Calculated properties

formula & space group & case & functional & E$_{vac}$ − E$_F$ [eV] \\
\hline
SrAg$_2$AlSe$_4$(001) & I222, No. 23 & thickness t = 7.8 Å & SG4 & 5.64 \\